intermetallic BaMg4Ga [Pmma] was studied in r2SCAN meta-GGA, where its colour CIELAB (L*) equals 85, its colour CIELAB (a*) equals -1, its colour CIELAB (b*) equals -3 and its colour CIELAB (C*) equals 3.

intermetallic SrInBi4 [Cmcm] was studied in r²SCAN+rVV10, where its colour CIELAB (L*) equals 87, its colour CIELAB (a*) equals 1, its colour CIELAB (b*) equals 1 and its colour CIELAB (C*) equals 1.

Within r2SCAN meta-GGA, intermetallic Ca2Cu2Ga [C2/c] is found to have a colour CIELAB (L*) of 85, a colour CIELAB (a*) of -1, a colour CIELAB (b*) of 4 and a colour CIELAB (C*) of 4.

Within r2SCAN meta-GGA, intermetallic Fe15Pd [Pm-3m] is found to have a colour CIELAB (L*) of 78, a colour CIELAB (a*) of 0.00, a colour CIELAB (b*) of 4 and a colour CIELAB (C*) of 4.

Within r2SCAN meta-GGA, intermetallic Cu9GaAl2 [P4/mmm] is found to have a colour CIELAB (L*) of 78, a colour CIELAB (a*) of 13, a colour CIELAB (b*) of 1 and a colour CIELAB (C*) of 13.

the zirconium palladium antimonide Zr2Pd9Sb [P4/mmm] was studied in r2SCAN meta-GGA, where its colour CIELAB (L*) equals 82, its colour CIELAB (a*) equals -4, its colour CIELAB (b*) equals -1 and its colour CIELAB (C*) equals 4.

Within r2SCAN meta-GGA, intermetallic IrAu2Sn4 [C2/m] is found to have a colour CIELAB (L*) of 81, a colour CIELAB (a*) of 0.00, a colour CIELAB (b*) of 0.00 and a colour CIELAB (C*) of 1.

Within r2SCAN meta-GGA, ordered Zr0.5Ti0.5Ni [Amm2] is found to have a colour CIELAB (L*) of 78, a colour CIELAB (a*) of 0.00, a colour CIELAB (b*) of 1 and a colour CIELAB (C*) of 1.

Within r2SCAN meta-GGA, Pd7SnSb2Te2 [I4/mmm] is found to have a colour CIELAB (L*) of 87, a colour CIELAB (a*) of -1, a colour CIELAB (b*) of 8 and a colour CIELAB (C*) of 8.

Within r2SCAN meta-GGA, intermetallic Nb4RuIr3 [Pmmm] is found to have a colour CIELAB (L*) of 81, a colour CIELAB (a*) of -2, a colour CIELAB (b*) of -3 and a colour CIELAB (C*) of 4.

Within r2SCAN meta-GGA, the scandium ruthenium zinc boride Sc2Ru5ZnB2 [P4/mbm] is found to have a colour CIELAB (L*) of 73, a colour CIELAB (a*) of 8, a colour CIELAB (b*) of 0.00 and a colour CIELAB (C*) of 8.

HfZr5 [Cmmm] was studied in r2SCAN meta-GGA, where its colour CIELAB (L*) equals 79, its colour CIELAB (a*) equals 2, its colour CIELAB (b*) equals 3 and its colour CIELAB (C*) equals 3.